HISS gives CuYGe (P63mc) an elastic constant C33 of 63.25 GPa, an elastic constant C44 of 70.29 GPa, a Poisson's ratio (Hill average) of 0.236, a longitudinal speed of sound in a polycrystal of 4.757 km/s, a transverse speed of sound in a polycrystal of 2.795 km/s and an elastic Debye temperature of 345.1 K.

GGA-PBEsol predicts that CdY<sub>2</sub>PbO<sub>6</sub> (R3, rhombohedral) has an elastic constant C33 of 152.9 GPa, an elastic constant C44 of 45.86 GPa, a Poisson's ratio (Hill average) of 0.343, a longitudinal speed of sound in a polycrystal of 5.278 km/s, a transverse speed of sound in a polycrystal of 2.581 km/s and an elastic Debye temperature of 356.4 K.

GGA-PBEsol gives Y<sub>3</sub>As<sub>2</sub> (R-3m, rhombohedral) an elastic constant C33 of 106.2 GPa, an elastic constant C44 of 17.20 GPa, a Poisson's ratio (Hill average) of 0.317, a longitudinal speed of sound in a polycrystal of 4.213 km/s, a transverse speed of sound in a polycrystal of 2.181 km/s and an elastic Debye temperature of 242.6 K.

GFN1-xTB (tight binding) gives Cu<sub>2</sub>ZnBr<sub>4</sub> (P-42m, tetragonal) an elastic constant C33 of 34.00 GPa, an elastic constant C44 of 13.05 GPa, a Poisson's ratio (Hill average) of 0.328, a longitudinal speed of sound in a polycrystal of 2.799 km/s, a transverse speed of sound in a polycrystal of 1.416 km/s and an elastic Debye temperature of 157.5 K.

GGA-PBEsol gives Ca<sub>2</sub>Au<sub>3</sub> (P-3m1, trigonal) an elastic constant C33 of 91.13 GPa, an elastic constant C44 of 8.33 GPa, a Drude plasma energy (mean over directions) of 4.274 eV, a Drude plasma energy (in the basal plane) of 4.137 eV, a Drude plasma energy (along c) of 4.534 eV and a resistivity times mean free path, ρλ (mean over directions) of 19.18 10⁻¹⁶ Ω m².

GGA-PBEsol gives Zr<sub>2</sub>VMn (R-3m, rhombohedral) an elastic constant C33 of 180.2 GPa, an elastic constant C44 of 53.75 GPa, a highest zone-centre vibration of the computed cell of 222.1 cm⁻¹, a largest spin moment on one atom of 1.874 μB, a Poisson's ratio (Hill average) of 0.359 and a longitudinal speed of sound in a polycrystal of 5.123 km/s.

GGA-PBEsol gives Pd<sub>5</sub>Pb (R32, rhombohedral) an elastic constant C33 of 263.5 GPa, an elastic constant C44 of 35.35 GPa, a Poisson's ratio (Hill average) of 0.380, a longitudinal speed of sound in a polycrystal of 4.246 km/s, a transverse speed of sound in a polycrystal of 1.865 km/s and an elastic Debye temperature of 250.0 K.

HSE gives CaPtAgGe<sub>2</sub> (I-4m2, tetragonal) an elastic constant C33 of 144.8 GPa, an elastic constant C44 of 34.25 GPa, a Poisson's ratio (Hill average) of 0.352, a longitudinal speed of sound in a polycrystal of 4.009 km/s, a transverse speed of sound in a polycrystal of 1.914 km/s and an elastic Debye temperature of 237.8 K.

HSE predicts that RuPt<sub>2</sub>Al<sub>4</sub> (R-3m, rhombohedral) has an elastic constant C33 of 312.6 GPa, an elastic constant C44 of 87.45 GPa, a Poisson's ratio (Hill average) of 0.275, a longitudinal speed of sound in a polycrystal of 5.702 km/s, a transverse speed of sound in a polycrystal of 3.175 km/s and an elastic Debye temperature of 426.9 K.

GGA-PBEsol gives NbTi<sub>3</sub>Sb<sub>2</sub>P<sub>2</sub> (P3m1, trigonal) an elastic constant C33 of 203.8 GPa, an elastic constant C44 of 127.7 GPa, a Poisson's ratio (Hill average) of 0.249, a longitudinal speed of sound in a polycrystal of 6.125 km/s, a transverse speed of sound in a polycrystal of 3.543 km/s and an elastic Debye temperature of 449.6 K.

GGA-PBEsol gives ordered CdGe<sub>0.5</sub>Si<sub>0.5</sub>As<sub>2</sub> (I-4, tetragonal) an elastic constant C33 of 82.97 GPa, an elastic constant C44 of 41.45 GPa, a Poisson's ratio (Hill average) of 0.293, a longitudinal speed of sound in a polycrystal of 4.424 km/s, a transverse speed of sound in a polycrystal of 2.392 km/s and an elastic Debye temperature of 274.4 K.

rVV10 gives Ti<sub>3</sub>Te<sub>2</sub> (I4/mmm, tetragonal) an elastic constant C33 of 56.52 GPa, an elastic constant C44 of 14.85 GPa and a Poisson's ratio (Hill average) of 0.252.